DFT results

At the harmonic transition-state theory on rev-vdW-DF2 level, the surface reaction CoCl2_ads → CoCl_ads + Cl_ads on CoSi(100), Co/Si termination (remark: this method missed its lab check on barriers) shows a log10(kf/s⁻¹) at 200 °C of 6.1, a log10(kf/s⁻¹) at 300 °C of 7.3, a log10(kf/s⁻¹) at 400 °C of 8.1, a log10 of the site-normalized backward rate constant in s⁻¹ at unit coverages, 300 °C of 10.9 and a log10 of the reactive uptake coefficient per gas-surface collision at T = 300 °C of 0.0.